Computed values

| Crystal | Symmetry | System | Functional | Remark | Result |
|---|---|---|---|---|---|
| 2H-AlN | - | vanadium dopant on an Al site | r²SCAN with HSE06 band edges | this method missed its lab check | most positive stable charge 2 e; lowest stable charge state -1 e |
| wurtzite BeO | P63mc | vanadium (V, which isn't a vacancy) on Be's site | DD-RSH-CAM | this method missed its lab check | most positive stable charge 3 e |
| ordered Hf₀.₅Zr₀.₅O₂ | P1̄ | Li in an interstitial position, chemically ordered alloy | r²SCAN with HSE06 band edges | a lower state may be missing; a further charge may be stable | most positive stable charge 1 e; lowest stable charge state 0.00 e |
| BN | F-43m | Cl on N's site | hybrid DFT (HSE06) | - | most positive stable charge 2 e |
| zinc-blende InAs | F-43m | Cl on As's site | DD-RSH-CAM | this method missed its lab check | most positive stable charge 2 e; lowest stable charge state 0.00 e |
| wurtzite InN | P6₃mc | Cu in an interstitial position | DD-RSH-CAM | a lower state may be missing; a charge may not be stable; this method missed its lab check | most positive stable charge 2 e |
| In3AlAs4 | P-43m | P on In's site, an ordered alloy | r²SCAN+rVV10 with HSE06 band edges | - | most positive stable charge 2 e; lowest stable charge state 0.00 e |
| rhombohedral Sb2Te3 | R-3m | interstitial P | DD-RSH-CAM | a lower state may be missing; this method missed its lab check | most positive stable charge 0.00 e; lowest stable charge state -1 e |
| 3R-MoS₂ | - | Ti dopant on a Mo site | hybrid DFT (HSE06) | a further charge may be stable; this method missed its lab check | most positive stable charge 0.00 e; lowest stable charge state -2 e |
| α-Si₃N₄ | P31c | B dopant on a N site, lattice site of multiplicity 2 and Wyckoff letter a, bonded to 3 Si, bond lengths averaging 1.73 Å | hybrid DFT (HSE06) | - | most positive stable charge 1 e; lowest stable charge state -2 e |
| 4H-SiC | - | Ir dopant on a C site, lattice site of multiplicity 2 and Wyckoff letter a, bonded to 4 Si, bond lengths averaging 1.89 Å | DD-RSH-CAM | a further charge may be stable | most positive stable charge 1 e; lowest stable charge state -1 e |
| GeSi3 | P-4m2 | Se on Ge's site, an ordered alloy | r²SCAN with HSE06 band edges | a further charge may be stable; this method missed its lab check | most positive stable charge 2 e; lowest stable charge state 0.00 e |